Calculated properties

| Compound | System | Functional | Remark | Result |
|---|---|---|---|---|
| decomposition of adsorbed CH2NH to adsorbed CH2 and adsorbed NH on the Ru(10-15) surface | - | rev-vdW-DF2 | not checked against measurements | reaction energy at infinite separation of the adsorbed species -0.40 eV |
| clean Cu(111) surface | reaction MeSO3H → O3SMe* + H* (by O-H scission; MeSO3H = methanesulfonic acid), surface cell area 0.88 nm² | r2SCAN+rVV10 | not checked against measurements | reaction energy with the products still adsorbed and the surface annealed, referenced to the separated reactants -1.72 eV |
| fluorinated α-Al2O3(0001), with 15.3 bridging F per nm² | etch step *AlF3 + *O + HF(g) + HF(g) → *AlF3-F + *O-H + HF(g) (HF splitting its H-F bond over AlF3 and O, with a second HF as the proton's relay), 1.37 nm² supercell | rev-vdW-DF2//r2SCAN+rVV10 | not checked against measurements; a surface atom is also pulled from its site | ΔE_r from isolated reactants to desorbed products 0.21 eV; energy of reaction from the isolated reactants to the adsorbed products, without desorption -0.04 eV; desorption energy of the gaseous reaction product 0.25 eV |
| CH3C(CH2)OH* → CH3C(CH)OH* + H* on Rh(211) | - | r2SCAN+rVV10//rev-vdW-DF2 | not checked against measurements; the slab's lower magnetic state isn't used | reaction energy at infinite separation of the adsorbed species -0.04 eV |
| mono-F-terminated Si(100)-(2×1) (one F bonded to each dimer atom) | etch step (*Si)SiF3 + F(g) → *Si• + SiF4(g) (F• breaking the last Si-Si back bond; once the site has reacted with 2 F2), 1.18 nm² supercell | HSE06-D3(BJ)//r2SCAN+rVV10 with a CCSD(T) cluster correction | not checked against measurements; its electronic state is in doubt | energy of reaction from the isolated reactants to the adsorbed products, without desorption -4.85 eV; desorption energy of the gaseous reaction product 0.37 eV |
| MoOCl* → MoCl* + O* on Mo(321) | - | optB88-vdW//rev-vdW-DF2 | this method puts whole depositions too far uphill | reaction energy at infinite separation of the adsorbed species -0.13 eV |
| the reaction SiClF3* → SiClF2* + F* on Ni/Si-terminated NiSi(111) | - | RPBE//rev-vdW-DF2 | not checked against measurements | reaction energy at infinite separation of the adsorbed species -0.95 eV |
| Ir(111) clean surface | reaction B2H6 → H* + B2H5* (dissociative adsorption), 1.02 nm² supercell | RPBE//r2SCAN+rVV10 | not checked against measurements; other bonds change too | ΔE_rxn from the separated reactants to the product -1.64 eV |
| W(110) with 3.5 Cl per nm² on its terrace | etch step *WOCl3 + *Cl → WOCl4(g) (the W is an adatom, and takes Cl from the terrace), 1.13 nm² cell | rev-vdW-DF2//r2SCAN+rVV10 | not checked against measurements; the initial surface has a lower form | net reaction energy after product desorption 5.36 eV |
| amorphous SiO2 surface bearing 4.1 OH groups per nm² | reaction [C2H3O2]* + Mo(CO)6 → [C2H3O2]Mo(CO)5* + CO at a full inhibitor layer of acetic acid (bound by AcOH + OH* → C2H3O2* + H2O; 3.4 per nm²), surface cell area 1.45 nm² | HSE06-D3(BJ)//r2SCAN+rVV10 | not checked against measurements; one patch of a glass that a learned potential made; the slab has a lower form | reaction energy from the separated reactants to the adsorbed products 0.15 eV; overall energy change of reaction from isolated reactants to isolated products 0.37 eV |
| model native oxide of Mo: a-MoO3, 4.1 OH nm⁻² | reaction MoO2Br2 → MoO2Br* + Br*, surface cell area 1.46 nm² | r2SCAN+rVV10 | not checked against measurements; one patch of a glass that a learned potential made | reaction energy from the separated reactants to the adsorbed products -0.62 eV |
| SiH4* + F* reaction yielding SiH3* + HF* on the Si-terminated (021) face of TiSi2 in the C49 structure (axis convention a < c < b) | - | r2SCAN+rVV10//rev-vdW-DF2 | not checked against measurements | reaction energy at infinite separation of the adsorbed species 0.38 eV |
| amorphous HfO2 surface bearing 6.7 OH groups per nm² | reaction O-H* + Hf(NMe2)4 → O-Hf(NMe2)3* + HNMe2 (Hf(NMe2)4 = tetrakis(dimethylamido)hafnium) at a full inhibitor layer of 1,2,4-triazole (bound by triazole + OH* → C2H2N3* + H2O; 4.2 per nm²), less one molecule per cell,, surface cell area 1.19 nm² | rev-vdW-DF2//r2SCAN+rVV10 | not checked against measurements; one patch of a glass that a learned potential made | reaction energy from the separated reactants to the adsorbed products -1.40 eV; overall energy change of reaction from isolated reactants to isolated products -1.12 eV |